Calculated properties

substitutional F at the O site in low-density amorphous InGaZnO4 (ρ = 4.75 g/cm³), charge -1, as a fluoride ion, with two electrons trapped near it, with F bonded to Ga at 1.86 Å, Zn at 2.35 Å, In at 2.55 Å
functional: DFT-r2SCAN
remark: a learned potential made the glass; in a larger cell the conduction band may take its electrons
highest harmonic wavenumber of the defect's atoms, with the host held: 419 cm-1
Bader charge of that F: -0.80 e